With DFT (PBEsol), we obtain for Ba2ZrTiO6 (P4/mmm) (+1% uniaxial strain along [001]) (remark: doubtful) an orientationally averaged effective hole mass (harmonic average) of 1.257 m₀.
With rVV10, we obtain for hexagonal GeSb<sub>2</sub>Te<sub>4</sub> a K<sub>0</sub> of 36 GPa.
Calculations on ZrSnS<sub>2</sub>Se<sub>2</sub> (P2/m, no. 10) with PBE+D3(BJ) yield a V/N of 23.5 Å³/atom.
With HSE06+D3(BJ)-ATM, we obtain for ZrTiN2O (Cc) a calculated bandgap energy of 2.76 eV.
With DFT-LDA, we obtain for FeB-type HfSi (Pnma) (-2% uniaxial strain along [100]) a calculated bandgap energy of 0.00 eV.
Calculations on Cs<sub>2</sub>SnBr<sub>6</sub> (Fm-3m, no. 225) with PW91 yield a calculated bandgap energy of 1.44 eV.
With PBE+U, we obtain for Rb<sub>2</sub>V<sub>2</sub>Al<sub>2</sub>O<sub>7</sub> (P1, no. 1) a heat of formation of -2.55 eV atom⁻¹.
With WC, we obtain for ordered Mg<sub>0.5</sub>Zn<sub>0.5</sub>O (R3m, no. 160) ((0001) in-plane biaxial strain of +1.5%, no out-of-plane cell relaxation) a lowest zone-center optical phonon frequency (negative if imaginary) of 119.7 cm⁻¹.
With DFT (PBEsol), we obtain for CdZn<sub>4</sub>Se<sub>3</sub>Te<sub>2</sub> (R3m, no. 160) a heat of formation of -0.50 eV atom⁻¹.
With DFT (PBE), we obtain for CoNi3Si4 (Pm) a V/N of 12.1 Å³/atom.
Calculations on SiGeN2O (Cc) (-1% uniaxial strain along [100]) with PET-MAD-S 1.6+D3(BJ) (machine-learned potential) yield a V/N of 12.5 Å³/atom.
Calculations on Cr3P (I-42m) (-2% biaxial strain in the (110) plane) with PW91 yield a near-Fermi-level density of states (DOS, window half-width ≈ 0.4 eV) of 0.986 states/eV per atom.